Relaxed structures from a DFT study of these cases:
- C on O's site with added H near the interface of amorphous Al2O3 on amorphous In3GaZn2O8
- C on O's site near the interface of amorphous Al2O3 on amorphous In3GaZn2O8

They can include metastable forms and reference structures, such as a clean host or a free molecule. Learned potentials proposed many of the starting structures, and made any amorphous part.

A periodic cell (Al52CGa10In30O157Zn20, charge +1, net moment 1 μB), relaxed in r2SCAN:
270
Lattice="11 0 0 0 11 0 0 0 26.1985" pbc="T T T"
O 7.536 9.491 0.234
O 0.297 10.059 0.194
In 8.255 3.531 0.343
In 2.546 3.785 0.618
Zn 3.559 0.354 0.719
O 5.552 7.165 0.669
Zn 6.91 0.249 0.786
O 9.199 5.204 1
Ga 5.724 5.27 1.039
In 9.392 9.13 1.047
O 5.945 3.202 1.135
In 3.466 7.473 1.111
O 1.301 7.744 1.171
O 3.837 5.244 1.413
In 0.065 6.044 1.362
Zn 0.053 2.46 1.573
O 9.19 2.265 1.677
O 3.251 9.701 1.719
O 3.256 2.057 1.871
Zn 1.32 9.722 1.941
O 1.024 4.023 2.245
O 5.825 0.12 2.413
O 9.437 7.523 2.377
O 0.852 0.833 2.531
O 8.841 10.552 2.547
Zn 8.43 5.777 2.683
In 5.29 2.129 2.753
O 6.502 5.63 2.764
O 3.962 7.304 3.182
Ga 2.313 1.593 3.444
Zn 4.112 5.214 3.401
Ga 10.312 0.159 3.459
Zn 8.862 2.789 3.48
In 4.289 9.526 3.532
O 0.572 6.562 3.612
O 0.223 9.495 3.614
O 7.15 2.023 3.871
O 9.43 4.559 3.988
Ga 10.2 7.784 4.071
In 7.263 10.764 4.094
O 3.538 0.437 4.246
O 4.664 3.533 4.174
O 6.139 9 4.24
In 0.628 4.494 4.29
Zn 2.317 7.179 4.278
In 6.364 6.952 4.517
O 10.045 1.568 4.572
O 2.644 5.339 4.808
O 1.753 2.624 4.884
O 8.524 7.186 4.957
O 2.935 8.794 5.203
Zn 1.166 9.566 5.348
In 6.295 2.956 5.538
O 6.816 5.064 5.644
O 8.819 10.257 5.558
O 6.332 0.601 5.927
O 10.838 8.169 5.876
Zn 4.299 0.588 6.001
In 8.935 5.087 6.002
In 3.107 3.929 6.162
O 0.088 4.895 6.303
O 5.153 7.029 6.27
In 9.153 1.132 6.428
Zn 1.163 1.642 6.51
O 4.508 2.449 6.603
O 8.121 3.03 6.682
In 8.861 8.475 6.736
O 1.216 10.716 6.857
Zn 0.378 6.634 7.025
In 3.865 8.362 7.092
Zn 5.824 5.538 7.256
O 10.607 1.993 7.542
O 9.326 6.533 7.599
O 4.331 10.426 7.623
O 2.094 2.899 7.78
O 1.755 7.831 7.867
O 7.167 8.87 7.875
In 6.468 10.864 7.9
O 4.142 4.768 8.039
Ga 0.906 9.544 8.211
O 8.338 0.709 8.394
In 3.989 2.609 8.662
In 7.715 2.856 8.745
O 5.891 1.737 8.941
O 6.812 4.886 8.876
O 10.191 9.297 8.9
In 0.329 3.098 9.074
Zn 8.575 5.782 9.185
O 4.414 8.163 9.199
O 9.407 4.021 9.631
In 6.607 8.183 9.73
Zn 2.231 7.619 9.787
O 1.91 9.744 9.794
In 4.047 10.232 9.819
In 4.806 5.351 9.951
O 3.259 1.222 10.116
In 9.24 0.185 10.194
O 6.258 10.209 10.345
O 8.521 7.307 10.435
O 10.862 1.434 10.46
O 1.585 3.901 10.523
Ga 10.148 8.216 10.479
Zn 1.466 0.462 10.572
O 4.566 3.413 10.731
O 0.537 7.072 10.754
Zn 5.885 1.857 10.917
O 7.874 1.884 10.9
O 3.201 6.425 10.965
O 6.009 6.617 11.042
Ga 2.887 2.922 11.473
In 8.874 3.517 11.611
O 9.83 9.674 11.628
In 1.501 5.537 11.914
O 3.995 9.728 11.96
In 4.51 7.676 12.159
O 2.032 1.388 12.349
Zn 7.811 6.838 12.286
Zn 6.146 10.259 12.393
O 5.367 1.193 12.699
O 10.524 3.313 12.742
O 6.401 8.383 12.843
O 2.769 4.105 12.903
O 8.108 4.947 12.858
Ga 0.477 1.801 13.234
In 3.553 0.19 13.366
Ga 9.986 9.408 13.528
O 8.922 7.827 13.602
O 10.464 0.377 13.749
O 0.347 5.699 13.736
O 3.705 6.79 13.764
Zn 4.159 4.822 13.954
Ga 6.075 2.047 14.2
O 5.832 3.878 14.158
O 0.638 8.582 14.182
Al 10.739 4.16 14.296
O 7.901 2.384 14.405
Al 7.656 4.252 14.443
O 6.506 10.547 14.544
In 7.262 8.543 14.75
O 0.793 2.839 14.791
Al 0.446 6.957 14.925
C 2.194 0.208 15.127
O 9.23 9.775 15.31
In 9.223 0.947 15.399
O 9.394 4.392 15.429
Al 3.676 7.257 15.464
Al 1.421 9.469 15.465
O 7.256 5.611 15.552
O 3.107 8.976 15.74
O 1.907 6.644 15.849
O 5.263 1.565 15.863
O 5.55 7.537 15.883
O 2.227 1.087 15.96
O 4.056 5.553 15.98
Al 6.208 0.08 16.197
O 10.195 7.146 16.157
Al 8.72 6.202 16.397
O 2.925 3.389 16.453
Al 5.722 5.706 16.496
Al 1.219 2.615 16.572
Al 2.385 5.095 16.682
O 10.426 1.978 16.814
O 7.986 8 16.804
Al 9.674 8.802 16.79
O 0.361 9.539 16.845
O 7.799 0.383 16.859
Al 4.493 2.779 16.991
O 0.63 4.313 17.042
O 5.474 9.824 17.147
Al 9.755 3.627 17.301
O 5.712 4.03 17.302
Al 3.8 9.394 17.348
Al 6.187 8.115 17.566
O 8.057 2.866 17.848
O 8.836 5.164 17.822
O 4.024 7.785 17.955
O 6.452 6.284 18.07
O 2.639 10.43 18.078
Al 7.19 4.367 18.254
Al 7.88 1.226 18.392
O 2.499 5.405 18.415
O 4.173 1.892 18.473
O 1.458 2.313 18.471
Al 0.964 9.661 18.525
O 10.048 9.081 18.932
Al 2.61 1.014 18.951
Al 1.053 4.426 19.022
Al 2.815 7.044 18.996
O 6.419 0.59 19.136
O 10.317 3.475 19.123
O 1.358 8.05 19.078
O 6.729 8.542 19.203
O 9.306 0.817 19.352
Al 10.879 1.778 19.39
O 0.004 5.797 19.396
O 0.805 0.124 19.52
Al 7.153 6.85 19.737
Al 10.653 7.463 19.826
Al 9.381 5.076 19.857
Al 5.072 1.527 20.027
O 7.46 4.722 19.965
O 8.883 6.875 19.984
Al 6.279 10.023 20.192
Al 9.393 10.24 20.181
O 4.605 9.324 20.415
O 3.354 0.884 20.554
O 3.403 6.794 20.606
O 1.834 4.237 20.775
O 5.86 2.873 20.949
O 5.892 6.418 20.906
O 7.887 10.026 21.007
O 0.473 1.867 21.123
Al 0.9 0.144 21.437
O 5.644 0.405 21.411
Al 6.088 4.673 21.353
Al 4.818 7.798 21.428
O 0.105 7.489 21.541
O 2.031 9.79 21.529
O 9.772 4.673 21.554
Al 2.878 5.465 21.6
O 10.353 10.331 21.642
Al 3.759 10.396 21.552
Al 1.324 3.068 22.02
O 4.302 4.586 22.204
Al 6.475 1.742 22.301
Al 0.01 5.778 22.448
Al 1.663 8.134 22.379
O 6.141 8.592 22.364
O 8.143 2.289 22.669
O 1.772 6.251 22.725
O 3.523 8.242 22.667
Al 7.514 9.53 22.677
O 7.134 4.858 22.847
Al 8.787 4.112 22.947
O 2.706 2.425 22.992
O 0.542 4.007 23.241
O 0.963 0.412 23.34
O 3.963 10.912 23.302
Al 10.413 9.971 23.381
Al 4.085 3.413 23.514
O 8.964 8.887 23.474
O 7.039 0.07 23.606
O 5.549 2.421 23.678
O 9.748 5.898 23.71
Al 2.598 0.849 23.832
O 0.706 8.793 23.845
Al 8.452 1.426 24.228
Al 6.5 5.776 24.246
O 4.922 6.393 24.167
Al 4.099 7.89 24.266
Al 9.19 7.37 24.423
Al 5.39 10.768 24.361
O 9.802 0.304 24.518
O 9.299 3.382 24.578
Al 0.038 3.822 24.902
O 7.504 7.114 24.881
O 5.268 9.108 24.949
Al 0.468 0.589 25.338
O 3.958 3.39 25.29
O 2.746 8.001 25.369
O 2.28 0.568 25.499
O 7.425 1.785 25.646
Al 5.648 2.601 25.581
O 6.559 4.6 25.573
Al 0.973 8.392 25.615
O 5.146 0.781 25.814
O 0.419 2.314 25.814
O 10.233 7.731 25.796
O 0.968 4.939 25.911
Al 6.499 8.215 25.859

A periodic cell (Al52CGa10In30O157Zn20, charge +1, net moment 1 μB), relaxed in r2SCAN:
270
Lattice="11 0 0 0 11 0 0 0 26.1985" pbc="T T T"
O 0.314 10.041 0.206
O 7.566 9.481 0.277
In 8.278 3.485 0.4
In 2.571 3.782 0.628
Zn 3.577 0.353 0.723
O 5.596 7.158 0.711
Zn 6.905 0.232 0.804
Ga 5.764 5.26 1.05
O 9.232 5.147 1.068
In 3.497 7.466 1.102
In 9.418 9.116 1.101
O 5.973 3.182 1.165
O 1.324 7.716 1.189
O 3.874 5.238 1.404
In 0.092 6.015 1.39
Zn 0.084 2.448 1.577
O 3.279 9.696 1.717
O 9.23 2.24 1.755
O 3.291 2.056 1.87
Zn 1.349 9.708 1.936
O 1.058 4.004 2.263
O 9.446 7.486 2.406
O 5.864 0.101 2.452
O 0.864 0.811 2.553
O 8.894 10.528 2.636
Zn 8.475 5.72 2.745
In 5.321 2.113 2.796
O 6.541 5.598 2.794
O 4.003 7.301 3.164
Ga 2.334 1.58 3.421
Zn 4.175 5.238 3.375
Ga 10.37 0.14 3.539
In 4.372 9.535 3.502
Zn 8.972 2.717 3.583
O 0.237 9.445 3.591
O 0.576 6.516 3.655
O 7.213 2.007 3.861
O 9.523 4.508 4.093
Ga 10.201 7.746 4.1
O 3.595 0.459 4.212
O 4.723 3.562 4.203
Zn 2.349 7.18 4.236
In 7.344 10.746 4.161
In 0.69 4.454 4.338
O 6.195 8.988 4.272
In 6.417 6.932 4.523
O 10.121 1.5 4.736
O 2.646 5.347 4.774
O 1.803 2.607 4.866
O 8.541 7.14 4.991
O 3.017 8.789 5.164
Zn 1.241 9.487 5.26
In 6.473 2.859 5.592
O 6.86 4.958 5.701
O 8.831 10.246 5.72
O 6.351 0.587 5.904
O 10.87 8.115 5.876
Zn 4.336 0.606 5.96
In 3.345 3.916 5.985
In 8.936 5.031 6.067
O 5.189 6.946 6.234
Zn 1.346 1.599 6.562
O 4.665 2.445 6.625
O 0.109 4.757 6.56
In 9.46 1.002 6.707
O 1.033 10.689 6.699
O 8.324 2.92 6.781
In 8.852 8.44 6.833
Zn 0.371 6.62 7.041
In 3.966 8.34 7.053
Zn 5.853 5.492 7.286
O 2.181 3.084 7.54
O 4.329 10.429 7.521
O 9.286 6.462 7.6
O 1.836 7.782 7.762
O 7.071 8.858 7.912
In 6.494 10.873 7.861
O 10.964 1.716 8.033
Ga 0.815 9.41 8.011
O 4.161 4.817 8.056
O 8.362 0.677 8.528
In 0.383 3.725 8.539
In 4 2.675 8.613
O 10.121 9.012 8.618
In 7.683 2.779 8.819
O 6.768 4.779 8.927
O 5.809 1.596 9.048
Zn 8.461 5.772 9.194
O 4.389 8.312 9.184
O 9.44 4.06 9.508
O 2.883 1.273 9.637
O 1.63 9.84 9.612
In 3.69 10.345 9.625
Zn 0.971 0.834 9.695
Zn 2.234 7.63 9.689
In 6.593 8.313 9.848
In 4.791 5.336 9.992
Ga 10.118 8.174 10.326
O 1.397 3.989 10.387
O 8.478 7.272 10.42
In 8.803 0.155 10.601
O 0.516 7.021 10.557
O 4.378 3.372 10.696
O 6.92 10.217 10.725
O 10.504 1.334 10.847
O 7.716 2.134 10.949
O 3.177 6.466 10.92
Zn 5.763 1.917 11.031
O 5.959 6.666 11.031
Ga 2.646 2.964 11.383
In 9.042 3.596 11.511
O 9.903 9.525 11.539
O 4.162 9.792 11.619
In 1.434 5.617 11.841
O 1.981 1.382 12.045
In 4.438 7.748 12.133
Zn 7.755 6.853 12.293
Zn 6.095 10.296 12.544
Ga 0.161 1.424 12.615
O 5.202 1.181 12.739
O 10.522 3.234 12.831
O 2.617 4.162 12.827
O 8.134 4.946 12.807
O 6.287 8.34 12.951
In 3.2 10.966 13.169
O 9.822 0.33 13.407
Ga 9.896 9.384 13.468
O 8.862 7.819 13.613
O 0.333 5.785 13.733
O 3.585 6.854 13.731
Zn 4.042 4.884 13.857
O 5.718 3.943 14.047
Ga 5.9 2.098 14.18
Al 10.719 4.226 14.242
O 0.61 8.756 14.219
Al 7.551 4.266 14.35
C 0.952 1.663 14.521
O 7.733 2.445 14.459
O 6.57 10.58 14.555
In 7.24 8.548 14.791
O 0.897 2.907 14.918
Al 0.479 7.09 14.931
In 9.043 0.933 15.299
O 9.213 9.783 15.344
O 9.436 4.436 15.433
Al 1.481 9.855 15.355
O 1.372 0.889 15.48
O 7.231 5.582 15.531
Al 3.591 7.282 15.453
O 3.02 9.035 15.751
O 5.192 1.565 15.877
O 4.002 5.508 15.922
O 1.884 6.614 15.87
O 5.475 7.511 15.889
Al 6.169 0.1 16.183
O 10.202 7.178 16.154
Al 8.736 6.188 16.34
O 2.869 3.263 16.508
Al 5.675 5.697 16.453
O 10.33 2.032 16.732
Al 2.373 5.057 16.688
Al 1.155 2.582 16.768
O 7.96 7.977 16.789
Al 9.7 8.83 16.775
O 0.399 9.64 16.782
O 7.743 0.422 16.87
Al 4.478 2.755 17.034
O 0.636 4.298 17.121
O 5.452 9.827 17.123
Al 9.69 3.636 17.302
O 5.672 4.032 17.29
Al 3.766 9.425 17.309
Al 6.136 8.103 17.557
O 8.813 5.187 17.812
O 8.016 2.896 17.894
O 4.004 7.832 17.967
O 2.628 10.511 18.025
O 6.404 6.27 18.063
Al 7.149 4.411 18.242
Al 7.86 1.245 18.4
O 2.501 5.411 18.421
O 4.161 1.916 18.543
O 1.415 2.234 18.526
Al 0.953 9.689 18.469
O 10.038 9.095 18.889
Al 2.62 1.001 19.01
Al 1.026 4.474 19.043
Al 2.801 7.066 18.988
O 10.305 3.475 19.142
O 1.346 8.082 19.059
O 6.408 0.595 19.157
O 6.699 8.541 19.189
O 9.288 0.823 19.37
O 10.98 5.822 19.407
Al 10.847 1.776 19.472
O 0.79 0.089 19.567
Al 7.135 6.855 19.723
Al 10.642 7.491 19.818
Al 9.355 5.096 19.861
O 7.442 4.753 19.963
O 8.867 6.9 19.988
Al 5.081 1.532 20.07
Al 6.279 10.027 20.179
Al 9.393 10.233 20.177
O 4.613 9.331 20.447
O 3.355 0.873 20.608
O 3.385 6.806 20.604
O 1.823 4.233 20.779
O 5.886 6.429 20.915
O 5.872 2.883 20.978
O 7.884 9.991 21.003
O 0.473 1.85 21.171
O 5.663 0.41 21.441
Al 6.095 4.688 21.364
Al 4.817 7.799 21.44
Al 0.899 0.116 21.462
O 0.104 7.497 21.536
O 9.755 4.685 21.558
Al 2.876 5.468 21.595
O 2.04 9.774 21.566
Al 3.764 10.383 21.591
O 10.339 10.32 21.66
Al 1.331 3.067 22.041
O 4.299 4.595 22.215
Al 6.49 1.752 22.321
Al 10.998 5.784 22.442
Al 1.664 8.119 22.39
O 6.126 8.578 22.42
O 8.159 2.286 22.694
O 1.761 6.239 22.723
O 3.528 8.216 22.688
Al 7.513 9.514 22.681
O 7.138 4.86 22.864
O 2.715 2.43 23.015
Al 8.796 4.117 22.973
O 0.525 3.998 23.249
O 3.974 10.902 23.333
O 0.976 0.394 23.365
Al 10.405 9.946 23.395
Al 4.1 3.42 23.53
O 8.958 8.869 23.49
O 7.058 0.057 23.627
O 5.567 2.426 23.699
O 9.752 5.896 23.721
Al 2.609 0.851 23.85
O 0.698 8.768 23.86
Al 8.459 1.405 24.244
O 4.929 6.373 24.225
Al 6.513 5.763 24.276
Al 4.123 7.882 24.281
Al 9.2 7.362 24.447
Al 5.41 10.753 24.379
O 9.809 0.284 24.53
O 9.297 3.389 24.611
Al 0.04 3.809 24.916
O 7.519 7.098 24.913
O 5.285 9.099 24.99
Al 0.477 0.571 25.341
O 3.979 3.385 25.307
O 2.758 7.998 25.376
O 2.29 0.576 25.518
Al 5.669 2.599 25.601
O 6.587 4.577 25.597
Al 0.979 8.37 25.63
O 7.449 1.763 25.676
O 5.168 0.773 25.828
O 0.408 2.295 25.822
O 10.24 7.715 25.827
O 0.981 4.92 25.924
Al 6.527 8.208 25.89

A periodic cell (Al52CGa10In30O157Zn20, charge +1, net moment 1 μB), relaxed in r2SCAN:
270
Lattice="11 0 0 0 11 0 0 0 26.1985" pbc="T T T"
O 0.38 10.103 0.204
In 8.32 3.494 0.31
O 7.557 9.443 0.269
In 2.542 3.755 0.606
O 5.6 7.086 0.688
Zn 3.594 0.36 0.777
Zn 6.952 0.209 0.855
O 9.269 5.18 0.978
Ga 5.741 5.192 1.069
In 3.516 7.435 1.123
In 9.432 9.166 1.095
O 5.962 3.158 1.169
O 1.365 7.765 1.225
O 3.854 5.202 1.428
In 0.114 6.063 1.403
Zn 0.059 2.485 1.558
O 9.199 2.252 1.693
O 3.292 9.691 1.728
O 3.284 2.066 1.9
Zn 1.36 9.756 1.954
O 1.045 4.011 2.27
O 9.419 7.522 2.391
O 5.834 0.103 2.452
O 0.86 0.84 2.531
O 8.825 10.592 2.537
Zn 8.453 5.757 2.642
In 5.293 2.116 2.799
O 6.54 5.579 2.777
O 4.003 7.276 3.188
Ga 2.317 1.596 3.442
Zn 4.088 5.193 3.405
Ga 10.31 0.181 3.452
Zn 8.852 2.805 3.478
In 4.312 9.521 3.538
O 0.565 6.551 3.608
O 0.198 9.502 3.583
O 7.158 2.018 3.894
O 9.435 4.564 3.985
Ga 10.184 7.772 4.072
In 7.265 10.747 4.123
O 3.566 0.452 4.239
O 4.671 3.541 4.211
Zn 2.319 7.164 4.235
In 0.624 4.474 4.303
O 6.149 8.978 4.264
In 6.364 6.918 4.502
O 10.058 1.593 4.562
O 2.626 5.335 4.812
O 1.764 2.62 4.873
O 8.514 7.179 4.966
O 2.921 8.789 5.144
Zn 1.15 9.553 5.304
O 8.861 10.257 5.517
In 6.321 2.954 5.564
O 6.829 5.055 5.664
O 10.837 8.16 5.848
O 6.355 0.59 5.943
Zn 4.314 0.597 5.998
In 8.939 5.107 5.998
In 3.153 3.908 6.127
O 5.089 6.951 6.202
O 0.076 4.884 6.31
In 9.155 1.137 6.402
Zn 1.177 1.613 6.473
O 4.548 2.444 6.621
O 8.156 3.037 6.68
In 8.866 8.487 6.724
O 1.266 10.696 6.805
Zn 0.377 6.629 7.019
In 3.843 8.324 7.017
Zn 5.809 5.532 7.264
O 10.636 1.895 7.551
O 9.347 6.555 7.595
O 4.319 10.383 7.559
O 2.119 2.876 7.695
O 1.744 7.843 7.821
O 7.117 8.819 7.778
In 6.449 10.848 7.923
O 4.135 4.766 8.053
Ga 0.912 9.56 8.171
O 8.329 0.674 8.326
In 3.979 2.623 8.68
In 7.728 2.874 8.732
O 10.154 9.306 8.775
O 5.906 1.767 8.932
O 6.81 4.914 8.871
In 0.399 3.073 9.02
O 4.358 8.08 9.09
Zn 8.597 5.751 9.158
O 9.477 4.019 9.53
In 6.521 8.107 9.615
In 3.979 10.196 9.714
Zn 2.206 7.615 9.754
O 1.836 9.736 9.783
In 9.345 0.195 10.039
O 3.274 1.181 10.042
In 4.722 5.367 9.978
O 6.23 10.157 10.118
O 1.795 3.865 10.34
Ga 10.095 8.17 10.316
O 10.944 1.41 10.383
O 8.447 7.312 10.36
O 0.449 6.992 10.553
Zn 1.552 0.48 10.701
O 4.603 3.417 10.743
O 7.963 1.949 10.758
Zn 5.962 1.951 10.916
O 3.119 6.441 10.991
O 5.918 6.664 11.044
Ga 2.948 2.938 11.521
O 9.833 9.62 11.49
In 9.065 3.481 11.558
In 1.355 5.432 11.766
O 3.981 9.682 11.777
Zn 6.064 10.293 12.097
Zn 7.739 6.823 12.2
In 4.402 7.684 12.211
O 2.265 1.395 12.42
O 10.839 3.815 12.404
O 5.548 1.128 12.617
O 7.911 4.879 12.591
O 6.324 8.512 12.754
O 9.451 1.116 12.878
O 2.744 4.175 12.877
C 10.503 0.625 13.149
Ga 10.001 9.287 13.369
O 8.8 7.874 13.555
In 3.695 10.906 13.558
O 0.488 5.992 13.679
Ga 1.162 1.652 13.851
O 3.724 6.891 13.919
Al 10.852 4.392 14.046
Zn 4.087 4.906 13.987
O 5.715 3.845 14.082
Ga 5.984 1.993 14.217
Al 7.524 4.301 14.236
O 0.665 8.854 14.308
O 7.784 2.482 14.473
In 7.082 8.627 14.656
O 6.595 10.686 14.714
O 0.814 3.143 14.814
O 9.373 4.593 14.946
Al 0.598 7.16 14.943
O 9.414 10.1 15.018
O 7.21 5.652 15.426
O 1.429 0.737 15.497
In 8.92 1.089 15.493
Al 1.377 9.956 15.617
Al 3.597 7.305 15.668
O 2.938 9.086 15.792
O 5.528 7.592 15.93
O 5.3 1.614 15.98
O 4.04 5.516 16.035
Al 8.894 5.929 16.02
O 1.873 6.59 15.977
O 10.105 7.231 15.956
Al 6.174 0.108 16.356
Al 9.619 8.922 16.405
Al 1.137 2.478 16.546
O 2.874 3.237 16.469
Al 5.736 5.762 16.49
O 7.925 8.468 16.649
O 10.303 2.04 16.711
Al 2.354 4.989 16.706
O 0.203 9.598 16.941
O 7.79 0.327 17.039
Al 4.493 2.802 17.065
O 0.589 4.222 17.18
O 5.729 4.078 17.344
O 5.38 9.849 17.251
Al 3.703 9.403 17.371
Al 9.801 3.543 17.535
Al 6.338 8.239 17.512
O 8.863 5.083 17.571
O 3.828 7.721 17.8
O 8.074 2.822 17.977
O 6.581 6.367 18.008
O 2.52 10.43 18.084
Al 7.257 4.387 18.204
O 2.485 5.321 18.444
O 4.137 1.904 18.548
O 1.361 2.154 18.452
Al 7.885 1.199 18.55
Al 0.821 9.614 18.643
Al 2.573 0.959 19.008
Al 2.754 6.99 18.967
Al 1.038 4.411 19.079
O 1.324 7.995 19.122
O 6.397 0.569 19.229
O 6.757 8.569 19.213
O 10.315 3.426 19.293
O 10.125 9.082 19.288
O 9.314 0.812 19.508
O 10.975 5.749 19.523
Al 10.905 1.718 19.564
O 0.81 0.079 19.691
Al 7.174 6.872 19.7
O 7.526 4.69 19.936
Al 10.649 7.45 19.943
Al 5.036 1.494 20.077
Al 9.38 5.062 20.07
O 8.879 6.834 20.063
Al 6.286 10.002 20.252
Al 9.41 10.246 20.375
O 4.619 9.296 20.456
O 3.354 0.821 20.602
O 3.431 6.765 20.558
O 1.875 4.184 20.789
O 5.911 6.374 20.842
O 5.887 2.845 20.959
O 7.87 9.999 21.116
O 0.508 1.851 21.258
Al 6.104 4.654 21.328
Al 4.83 7.742 21.411
O 5.623 0.373 21.497
Al 0.914 0.119 21.59
Al 2.924 5.438 21.567
O 2.033 9.751 21.638
Al 3.761 10.338 21.629
O 0.114 7.428 21.659
O 9.738 4.664 21.751
O 10.337 10.383 21.844
Al 1.415 3.05 22.088
O 4.349 4.569 22.183
Al 6.43 1.734 22.311
Al 1.692 8.094 22.448
O 6.167 8.456 22.388
Al 0.105 5.739 22.572
O 8.13 2.119 22.724
O 1.877 6.226 22.732
O 3.572 8.193 22.682
Al 7.526 9.391 22.748
O 7.147 4.777 22.842
Al 8.703 3.863 22.948
O 2.811 2.41 23.01
O 0.666 4.02 23.281
O 3.973 10.852 23.391
O 1.032 0.434 23.468
Al 10.416 9.889 23.521
Al 4.142 3.448 23.55
O 8.99 8.785 23.553
O 5.585 2.41 23.713
O 7.053 10.903 23.718
Al 2.675 0.884 23.924
O 0.752 8.761 23.917
O 10.115 5.911 24.014
O 4.958 6.291 24.191
Al 8.348 1.156 24.262
Al 6.548 5.699 24.269
Al 4.142 7.797 24.277
Al 5.394 10.671 24.443
O 9.813 0.242 24.603
O 9.296 3.475 24.574
Al 9.282 7.308 24.552
Al 10.992 4.053 24.9
O 7.57 7.018 24.918
O 5.311 9.002 24.98
O 4.002 3.381 25.319
Al 0.504 0.68 25.354
O 2.796 7.957 25.389
O 2.321 0.729 25.599
Al 5.677 2.566 25.619
O 6.591 4.519 25.588
O 7.451 1.723 25.678
Al 1.035 8.404 25.681
O 5.175 0.736 25.85
O 0.384 2.43 25.799
O 10.275 7.792 25.912
Al 6.558 8.136 25.897
O 1.052 5.016 25.962
